Crystal & Case & Functional & Remark & Core-level Ir 4f7/2 binding energy (from the Fermi level, calibrated to one measured line) [eV] & Core-level Ir 4f7/2 binding-energy shift (relative to the substrate's own line) [eV] \\
\hline
Ir(111), with a quarter layer of O in fcc hollows (2×2) & surface Ir atom (bonded to 9 Ir, and to N of the adsorbate; 1.1 Å below the adsorbate-free surface's top heavy atom) beside reacted SiMe3(NMe2) (split into C4H12NSi (on Ir and O) and CH3 (on O)), coverage 0.98 per nm² & PBEsol ΔSCF on r²SCAN+rVV10 geometries & its lab check passed, but had no case like this; other products may be lower & 60.42 & -0.39 \\